Simulation summary

detailed balance with unit sticking on r2SCAN+rVV10//rev-vdW-DF2 gives Al(N(CH3)2)2I adsorbed on Al-terminated θ-CuAl2(001) (remark: the same calculation in rev-vdW-DF2 missed its lab check on binding energies) a log10 k_des (s⁻¹) at 200 °C of -11.8, a log10 k_des (s⁻¹) at 300 °C of -6.2 and a log10 k_des (s⁻¹) at 400 °C of -2.3.

detailed balance with unit sticking on optB88-vdW//rev-vdW-DF2 gives CH3CH2CH2CH3 adsorbed on N/Ti-terminated TiN(100) (remark: the same calculation in rev-vdW-DF2 missed its lab check on binding energies) a log10 k_des (s⁻¹) at 200 °C of 10.2, a log10 k_des (s⁻¹) at 300 °C of 11.1 and a log10 k_des (s⁻¹) at 400 °C of 11.6.

detailed balance with unit sticking on rev-vdW-DF2 predicts that Si2Cl6 adsorbed on Si-terminated C49-TiSi2(021) (axes a < c < b) (remark: this method missed its lab check on binding energies) has a log10 k_des (s⁻¹) at 200 °C of 12.6, a log10 k_des (s⁻¹) at 300 °C of 13.3 and a log10 k_des (s⁻¹) at 400 °C of 13.7.

detailed balance with unit sticking on optB88-vdW//rev-vdW-DF2 predicts that the CH2CHCCH/Rh(211) adsorption system (remark: the same calculation in rev-vdW-DF2 missed its lab check on binding energies) has a log10 k_des (s⁻¹) at 200 °C of -19.6, a log10 k_des (s⁻¹) at 300 °C of -12.9 and a log10 k_des (s⁻¹) at 400 °C of -8.1.

detailed balance with unit sticking on r2SCAN+rVV10//rev-vdW-DF2 predicts that the SiHBr3/Mo(110) adsorption system (remark: the same calculation in rev-vdW-DF2 missed its lab check on binding energies; some starts fell apart, so it may be short-lived) has a log10 k_des (s⁻¹) at 200 °C of 5.5, a log10 k_des (s⁻¹) at 300 °C of 7.3 and a log10 k_des (s⁻¹) at 400 °C of 8.6.

detailed balance with unit sticking on rev-vdW-DF2 gives SiO/t-MoSi2(112) (Si-terminated) (remark: this method missed its lab check on binding energies; the surface itself rearranges) a log10 k_des (s⁻¹) at 200 °C of -9.0, a log10 k_des (s⁻¹) at 300 °C of -4.6 and a log10 k_des (s⁻¹) at 400 °C of -1.5.

detailed balance with unit sticking on r2SCAN+rVV10//rev-vdW-DF2 gives SiCl3F on Si-terminated Mo3Si(110) (remark: the same calculation in rev-vdW-DF2 missed its lab check on binding energies) a log10 k_des (s⁻¹) at 200 °C of 11.9, a log10 k_des (s⁻¹) at 300 °C of 12.5 and a log10 k_des (s⁻¹) at 400 °C of 12.9.

detailed balance with unit sticking on optB88-vdW//rev-vdW-DF2 predicts that HI adsorbed on NiSi(111) exposing both Ni and Si atoms (remark: the same calculation in rev-vdW-DF2 missed its lab check on binding energies; some starts fell apart, so it may be short-lived) has a log10 k_des (s⁻¹) at 200 °C of 10.6, a log10 k_des (s⁻¹) at 300 °C of 11.2 and a log10 k_des (s⁻¹) at 400 °C of 11.6.

detailed balance with unit sticking on optB88-vdW//rev-vdW-DF2 predicts that HF adsorbed on CoSi(100) exposing both Co and Si atoms (remark: the same calculation in rev-vdW-DF2 missed its lab check on binding energies) has a log10 k_des (s⁻¹) at 200 °C of 11.5, a log10 k_des (s⁻¹) at 300 °C of 11.9 and a log10 k_des (s⁻¹) at 400 °C of 12.1.

detailed balance with unit sticking on rev-vdW-DF2 predicts that CH3I(ads) on nitrogen-terminated ε-TaN(10-11) (remark: this method missed its lab check on binding energies) has a log10 k_des (s⁻¹) at 200 °C of 0.0, a log10 k_des (s⁻¹) at 300 °C of 2.6 and a log10 k_des (s⁻¹) at 400 °C of 4.4.

detailed balance with unit sticking on rev-vdW-DF2 predicts that CH3CH2CHCH2 adsorbed on Ru(10-11) (remark: this method missed its lab check on binding energies) has a log10 k_des (s⁻¹) at 200 °C of -0.7, a log10 k_des (s⁻¹) at 300 °C of 2.5 and a log10 k_des (s⁻¹) at 400 °C of 4.8.

detailed balance with unit sticking on rev-vdW-DF2 gives adsorbed HCHO on the silicon-terminated (210) surface of HfSi (indexed with b < c < a) (remark: this method missed its lab check on binding energies) a log10 k_des (s⁻¹) at 200 °C of -2.4, a log10 k_des (s⁻¹) at 300 °C of 1.0 and a log10 k_des (s⁻¹) at 400 °C of 3.3.

detailed balance with unit sticking on RPBE//rev-vdW-DF2 predicts that CH3CH(CH3)NCHCHNC(CH2)CH3 adsorbed on Al/Co-terminated CoAl(110) (remark: the same calculation in rev-vdW-DF2 missed its lab check on binding energies) has a log10 k_des (s⁻¹) at 200 °C of 6.4, a log10 k_des (s⁻¹) at 300 °C of 9.0 and a log10 k_des (s⁻¹) at 400 °C of 10.8.

detailed balance with unit sticking on rev-vdW-DF2 gives HMe-amd adsorbed on Si-terminated CoSi2(111) (HMe-amd: N,N'-dimethylacetamidine) (remark: this method missed its lab check on binding energies) a log10 k_des (s⁻¹) at 200 °C of 2.6, a log10 k_des (s⁻¹) at 300 °C of 5.2 and a log10 k_des (s⁻¹) at 400 °C of 7.0.

detailed balance with unit sticking on r2SCAN+rVV10//rev-vdW-DF2 gives N2 adsorbed on the Mo/N-terminated (001) surface of β-Mo2N (remark: the same calculation in rev-vdW-DF2 missed its lab check on binding energies) a log10 k_des (s⁻¹) at 200 °C of 1.1, a log10 k_des (s⁻¹) at 300 °C of 3.8 and a log10 k_des (s⁻¹) at 400 °C of 5.7.

detailed balance with unit sticking on optB88-vdW//rev-vdW-DF2 predicts that AlHF2 on Al-terminated Al3Ta(110) (remark: the same calculation in rev-vdW-DF2 missed its lab check on binding energies) has a log10 k_des (s⁻¹) at 200 °C of -4.3, a log10 k_des (s⁻¹) at 300 °C of -0.6 and a log10 k_des (s⁻¹) at 400 °C of 2.0.

detailed balance with unit sticking on RPBE//rev-vdW-DF2 gives AlCp adsorbed on Al/Ir-terminated IrAl(110) (remark: the same calculation in rev-vdW-DF2 missed its lab check on binding energies) a log10 k_des (s⁻¹) at 200 °C of -11.0, a log10 k_des (s⁻¹) at 300 °C of -6.3 and a log10 k_des (s⁻¹) at 400 °C of -3.0.

detailed balance with unit sticking on rev-vdW-DF2 predicts that ScCp2Cl adsorbed on Al/Sc-terminated Al3Sc(111) (remark: this method missed its lab check on binding energies) has a log10 k_des (s⁻¹) at 200 °C of 3.5, a log10 k_des (s⁻¹) at 300 °C of 5.9 and a log10 k_des (s⁻¹) at 400 °C of 7.5.

detailed balance with unit sticking on optB88-vdW//rev-vdW-DF2 gives the Co(CH2CHCH2)(CO)3/Co(0001) adsorption system (remark: the same calculation in rev-vdW-DF2 missed its lab check on binding energies) a log10 k_des (s⁻¹) at 200 °C of -6.5, a log10 k_des (s⁻¹) at 300 °C of -2.1 and a log10 k_des (s⁻¹) at 400 °C of 1.0.

detailed balance with unit sticking on rev-vdW-DF2 gives single-atom Cl adsorbate on the Ni(111) facet (remark: this method missed its lab check on binding energies) a log10 k_des (s⁻¹) at 200 °C of -24.0, a log10 k_des (s⁻¹) at 300 °C of -17.3 and a log10 k_des (s⁻¹) at 400 °C of -12.6.

detailed balance with unit sticking on r2SCAN+rVV10//rev-vdW-DF2 gives AlH(CH3)Br on Al-terminated Al3Ti(110) (remark: the same calculation in rev-vdW-DF2 missed its lab check on binding energies) a log10 k_des (s⁻¹) at 200 °C of -3.4, a log10 k_des (s⁻¹) at 300 °C of 0.2 and a log10 k_des (s⁻¹) at 400 °C of 2.7.

detailed balance with unit sticking on optB88-vdW//rev-vdW-DF2 predicts that H2 adsorbed on Si-terminated PtSi(011) (axes b < a < c) (remark: the same calculation in rev-vdW-DF2 missed its lab check on binding energies) has a log10 k_des (s⁻¹) at 200 °C of 11.6, a log10 k_des (s⁻¹) at 300 °C of 11.5 and a log10 k_des (s⁻¹) at 400 °C of 11.5.

detailed balance with unit sticking on RPBE//rev-vdW-DF2 gives a SiCl2 surface species on ScSi(010) with Sc and Si in the topmost layer (axis lengths c < a < b) (remark: the same calculation in rev-vdW-DF2 missed its lab check on binding energies) a log10 k_des (s⁻¹) at 200 °C of -7.9, a log10 k_des (s⁻¹) at 300 °C of -3.7 and a log10 k_des (s⁻¹) at 400 °C of -0.7.

detailed balance with unit sticking on optB88-vdW//rev-vdW-DF2 gives the N2H4/Ir(211) adsorption system (remark: the same calculation in rev-vdW-DF2 missed its lab check on binding energies) a log10 k_des (s⁻¹) at 200 °C of -3.5, a log10 k_des (s⁻¹) at 300 °C of 0.1 and a log10 k_des (s⁻¹) at 400 °C of 2.5.